First-principles data

Crystal  System  Method  Remark  Normal component of the Cl kinetic energy after 10.3 fs [eV]  Normal component of the Cl kinetic energy after 20.8 fs [eV]  Normal component of the Cl kinetic energy after 34.3 fs [eV]  Normal component of the Cl kinetic energy after 47.8 fs [eV]  Normal component of the Cl kinetic energy after 64.3 fs [eV]  Normal component of the Cl kinetic energy after 82.3 fs [eV]
surface of amorphous InGaZnO4, initially bare, with 3.4 HCl per nm² added  recoil ejection of Cl from the surface, 1.16 nm² slab at 0 K, Cl launched at 4.921 eV along the outward normal from 0.01 Å below the top atom, 1 bond to substrate In, single run  r2SCAN molecular dynamics  the fragment may still share charge with the slab where its flight was stopped; a learned potential made the glass  4.34  3.45  2.57  1.98  1.52  1.23